{"compound": "gas-phase reaction BCl3(NMe3) → BCl3 + NMe3", "method": "a collision-limit estimate on r²SCAN-D4//PBE0-D3(BJ)", "remark": "not checked against measurements", "upper-bound log10 k(p→∞) at 200 °C, with k in s⁻¹": 6.1, "upper-bound log10 k(p→∞) at 300 °C, with k in s⁻¹": 8.3, "upper-bound log10 k(p→∞) at 400 °C, with k in s⁻¹": 9.9}
{"compound": "missing O atom with 2 F atoms added, near the boundary of amorphous HfO₂ on amorphous InGa₃Zn₂O₈", "system": "within non-crystalline InGa₃Zn₂O₈, 6.3 Å from interface no. 1", "method": "r2SCAN meta-GGA", "remark": "one site in one model; a nearby site is lower; a lower state of another sort isn't counted; a lower structure may be missing; not checked against measurements", "passivation energy with respect to molecular F₂ for EF at midgap of amorphous InGa₃Zn₂O₈ (exothermic < 0) [eV]": -6.72, "reaction energy of defect + 2 HF → passivated defect + H₂ (negative if exothermic), Fermi level at mid-gap of amorphous InGa₃Zn₂O₈ [eV]": -1.09}
{"compound": "Si(110), with one H on each top Si atom", "system": "PCl3 adsorbed, 1.25 nm² cell, gas at 10 Pa", "method": "transition-state theory on ωB97M-V//r²SCAN+rVV10", "remark": "not checked against measurements", "log10 of the equilibrium fractional coverage by the intact molecule at 250 °C, ignoring reactions": -9.1}
{"compound": "bare NiSi(010), in the setting Pnma, whose b is the shortest axis", "system": "reacted AlMeCl2 (split into AlCl2 (on Ni and Si) and CH3 (on Si)), coverage 0.89 per nm²", "method": "r²SCAN on r²SCAN+rVV10 geometries", "remark": "the thin slab distorts; the surface is metastable, as it has a lower form; other products may be lower", "Φ (with adsorbate) [eV]": 5.30}